PdPt2Sb2 (space group R-3m), (10-11) surface, 10.3 Å film; DFT (PBEsol); surface energy: 1.13 J m-2
Ta3V2CN4 (space group P-6m2); hybrid DFT (HSE06); average DOS within approximately ±0.4 eV of the Fermi level: 0.280 states/eV per atom
GeSb4Se4 (space group P-3m1), As atom occupying a Ge lattice site (As(Ge)), site fraction 1/4; DFT-LDA (remark: doubtful: it includes the strain energy of another functional's geometry); substitution energy: 0.97 eV
TlCdCrCl6 (space group P312), neutral Cl monovacancy (V(Cl)), supercell size: 27 atoms, reference: pure elements; hybrid DFT (HSE06); formation energy E_f: 1.70 eV